Task: estimate the transition-state theory on CCSD(T)//PBE0-D3(BJ) result for the gas-phase reaction CdMe2 + NH3 → CdMe(NH2) + CH4 (remark: not checked against measurements; a structure keeps a stray imaginary mode; the barrier from the reactants' complex may be much higher).
Answer: lg(k′/s⁻¹) at 200 °C and 100 Pa coreactant partial pressure, pseudo-first-order -10.4, lg(k′/s⁻¹) at 300 °C and 100 Pa coreactant partial pressure, pseudo-first-order -7.9 and lg(k′/s⁻¹) at 400 °C and 100 Pa coreactant partial pressure, pseudo-first-order -6.1

Q: What does transition-state theory on r2SCAN-D4//PBE0-D3(BJ) give for the gas-phase reaction SiCl4 + H2S → SiCl3(SH) + HCl (remark: not checked against measurements; the barrier from the reactants' complex may be much higher)?
A: The lg(k′/s⁻¹) at 200 °C and 100 Pa coreactant partial pressure, pseudo-first-order is -12.6, the lg(k′/s⁻¹) at 300 °C and 100 Pa coreactant partial pressure, pseudo-first-order is -9.8 and the lg(k′/s⁻¹) at 400 °C and 100 Pa coreactant partial pressure, pseudo-first-order is -7.9.

Task: estimate the transition-state theory on PBE0-D3(BJ) result for the gas-phase reaction AsH2(tBu) + H2O → AsH(tBu)(OH) + H2 (remark: not checked against measurements; the barrier from the reactants' complex may be much higher).
Answer: lg(k′/s⁻¹) at 200 °C and 100 Pa coreactant partial pressure, pseudo-first-order -21.7, lg(k′/s⁻¹) at 300 °C and 100 Pa coreactant partial pressure, pseudo-first-order -17.5 and lg(k′/s⁻¹) at 400 °C and 100 Pa coreactant partial pressure, pseudo-first-order -14.6

Task: estimate the transition-state theory on CCSD(T)//PBE0-D3(BJ) result for the gas-phase reaction Hf(MeCp)2Me(OMe) + NH3 → Hf(MeCp)2(NH2)(OMe) + CH4 (remark: not checked against measurements; the barrier from the reactants' complex may be much higher).
Answer: lg(k′/s⁻¹) at 200 °C and 100 Pa coreactant partial pressure, pseudo-first-order -9.6, lg(k′/s⁻¹) at 300 °C and 100 Pa coreactant partial pressure, pseudo-first-order -7.6 and lg(k′/s⁻¹) at 400 °C and 100 Pa coreactant partial pressure, pseudo-first-order -6.1

Task: estimate the transition-state theory on ωB97M-V//PBE0-D3(BJ) result for the gas-phase reaction B(NEt2)3 + HF → BF(NEt2)2 + HNEt2 (remark: not checked against measurements; the barrier from the reactants' complex may be much higher).
Answer: lg(k′/s⁻¹) at 200 °C and 100 Pa coreactant partial pressure, pseudo-first-order -1.3, lg(k′/s⁻¹) at 300 °C and 100 Pa coreactant partial pressure, pseudo-first-order -0.5 and lg(k′/s⁻¹) at 400 °C and 100 Pa coreactant partial pressure, pseudo-first-order 0.0

Q: What does transition-state theory on PBE0-D3(BJ) give for the gas-phase reaction Zr(NMe2)4 + H2S → Zr(NMe2)3(SH) + HNMe2 (remark: not checked against measurements; the reactants first form a complex; the barrier from the reactants' complex may be much higher)?
A: The lg(k′/s⁻¹) at 200 °C and 100 Pa coreactant partial pressure, pseudo-first-order is 3.4, the lg(k′/s⁻¹) at 300 °C and 100 Pa coreactant partial pressure, pseudo-first-order is 3.2 and the lg(k′/s⁻¹) at 400 °C and 100 Pa coreactant partial pressure, pseudo-first-order is 3.1.

Q: What does transition-state theory on ωB97M-V//PBE0-D3(BJ) give for the gas-phase reaction RuF5 + H2 → RuHF4 + HF (remark: not checked against measurements; oxidative addition wasn't searched)?
A: The lg(k′/s⁻¹) at 200 °C and 100 Pa coreactant partial pressure, pseudo-first-order is -1.4, the lg(k′/s⁻¹) at 300 °C and 100 Pa coreactant partial pressure, pseudo-first-order is -0.4 and the lg(k′/s⁻¹) at 400 °C and 100 Pa coreactant partial pressure, pseudo-first-order is 0.2.

Q: What does transition-state theory on ωB97M(2)//PBE0-D3(BJ) give for the gas-phase reaction ZrCp2Cl2 + H2O → ZrCpCl2(OH) + CpH (remark: not checked against measurements; the barrier from the reactants' complex may be much higher)?
A: The lg(k′/s⁻¹) at 200 °C and 100 Pa coreactant partial pressure, pseudo-first-order is -8.9, the lg(k′/s⁻¹) at 300 °C and 100 Pa coreactant partial pressure, pseudo-first-order is -6.9 and the lg(k′/s⁻¹) at 400 °C and 100 Pa coreactant partial pressure, pseudo-first-order is -5.4.